Computed values

When BaSr₃Sn₄O₁₂ (space group Pm, #6) is calculated with HSE06, the volume is 13.4 Å³ per atom.
When SrGd₂O₄ (space group Pnma, #62) is calculated with r2SCAN, the bulk modulus B is 107 GPa.
We ran r2SCAN on CrRh₆Ga₅ (space group Cmmm, #65) and found that its enthalpy of formation is -0.66 eV/atom.
When HfTi₃N₄ (space group Cmmm, #65) is calculated with PBEsol, the net magnetic moment μ is 0.00 μ_B/atom.
When a (010) slab of Sc₂Co₅B₄ (space group Fmmm, #69) is calculated with r2SCAN, the adsorption energy of the undissociated H₂ molecule with the r²SCAN meta-GGA is -0.18 eV.
When a (010) slab of IrCuB (space group Fdd2, #43) is calculated with r2SCAN, the E_vac − E_F is 5.25 eV.
When Zn2AsN3 (space group Cmc21) is calculated with HSE06, the theoretical band gap is 3.03 eV.
We ran HSEsol on Cu₁₂Nb₃AsTe₁₆ (space group I4̄3m, #217) and found that its density is 6.22 g/cm³ and its energy above the lowest-energy combination of other phases is 51 meV/atom.